Calculated properties

| crystal | system | functional | average AIM (Bader) charge of Al [e] | average AIM (Bader) charge of Zn [e] | average AIM (Bader) charge of Hf [e] | average AIM (Bader) charge of N [e] |
|---|---|---|---|---|---|---|
| AlN in the flat-layer P6_3/mmc-type hexagonal structure (planarity imposed), with Zn on 16.7% and Hf on 16.7% of cation sites | clamped to the wurtzite phase's (0001) plane at 0% biaxial strain, one quasi-random Al32Zn8Hf8N48 cell | r2SCAN+rVV10 | 2.52 | 1.11 | 2.33 | -2.25 |